formula & space group & system & theory & result \\
\hline
NiAuIn2 & #12 & Pt replacing Ni (next to 2 Au, 6 In and 2 Ni), 16.7% Pt & GGA-PBEsol & DOS near E_F (about ±0.4 eV) 0.397 states/eV per atom \\
(110)-oriented RuFe surface & #221 & 10.5 Å film & vdW-DF-cx & total magnetic moment per atom 1.54 μB/atom \\